gaseous BF2Br⁻, doublet, anion of: bromodifluoroborane
functional: ωB97X-D3(BJ)
remark: the ion is at best metastable
Hirshfeld charge on the B atom: -0.07 e
Hirshfeld charge on each F atom: -0.26 e
Hirshfeld charge on the Br atom: -0.41 e
Hirshfeld spin population on the B atom: 0.71
Hirshfeld spin population on each F atom: 0.07
Hirshfeld spin population on the Br atom: 0.14